Calculated properties

HfTiO4 in P2/c, (001) surface, 5.1 Å film
functional: r2SCAN
surface energy: 1.3 J/m2

W2Mo2Se6TeS, sheet
functional: PBEsol
energy of mixing from WMoSe3Te and WMoSe3S as such sheets: -2.821 meV/atom

ordered In0.5Ga0.5P in P3m1, No. 156, neutral In-on-P antisite (next to 3 Ga and 1 In), pure-element reservoirs, 36-atom supercell
functional: r2SCAN
remark: doubtful
defect formation energy: 2.7 eV

InGa3B2P6 in P3m1, No. 156, neutral missing P atom (site 1 of 6), pure-element reservoirs, 36-atom supercell
functional: r2SCAN
remark: doubtful: it includes the strain energy of another functional's geometry
defect formation energy: 2.6 eV